According to hybrid DFT (HSE06), a Ge-vacancy complex in C (carbon) (No. 227) (charge +1, spin 1/2, about C2h symmetry, nucleus: Ge with 6 C at 2.02 to 2.04 Å, part of the defect, 2.02 Å from the atom with the most spin) (remark: the sign means little, as η is near 1) has a ⁷³Ge NQCC (eQV_zz/h) of 16.7 MHz and a nuclear quadrupole coupling asymmetry η of 0.97.

At the hybrid DFT (HSE06) level, the complex formed by N replacing O and N replacing O in rutile germania (No. 136) (charge +1, spin 1/2, about C1 symmetry, nucleus: Ge with 5 O at 1.86 to 1.94 Å and 1 N at 1.96 Å, 2.74 Å from the atom with the most spin) (remark: this charge is never the stable one) shows a ⁷³Ge NQCC (eQV_zz/h) of 30.9 MHz, a nuclear quadrupole coupling asymmetry η of 0.44, a spin-up minus spin-down electron count in the atom's Voronoi cell of 0.015 electrons, an integrated s spin density inside the atomic PAW sphere of 0.007 electrons, a N_p↑ − N_p↓ in the atom's PAW sphere of 0.009 electrons and a d-projected spin magnetization within the atom's PAW sphere of 0.003 electrons.

According to PBEsol on HSE06 geometries, the complex formed by Y replacing Al and Ge replacing Al in wurtzite aluminum nitride (charge 0, spin 1/2, about C1 symmetry, nucleus: Ge with 4 N at 1.91 to 1.96 Å, part of the defect and with the most spin) (remark: this charge is never the stable one; the sign means little, as η is near 1) has a ⁷³Ge NQCC (eQV_zz/h) of 16.2 MHz.